Crystal; Case; Method; Remark; Result
O-site N near the a-HfO₂/a-InGa₃Zn₂O₈ interface; z = 6.4 Å into amorphous InGa₃Zn₂O₈, with z = 0 at interface 1; r²SCAN; "one site in one model; the glass itself may hold the carrier; the same calculation in HSE06 missed its lab check"; "transition level above valence band of amorphous InGa3Zn2O8 (+1/0) 0.55 eV; transition level above valence band of amorphous InGa3Zn2O8 (0/-1) 0.98 eV"
an O vacancy near the interface of amorphous Al2O3 on amorphous InGa3Zn2O8; 0.3 Å into the amorphous InGa3Zn2O8 from interface 1; HISS; "one site in one model; one charge is only metastable; the glass itself may hold the carrier; includes a wider rearrangement of the stack; a lower structure may be missing; the same calculation in HSE06 missed its lab check"; transition level above valence band of amorphous InGa3Zn2O8 (+2/+1) 4.44 eV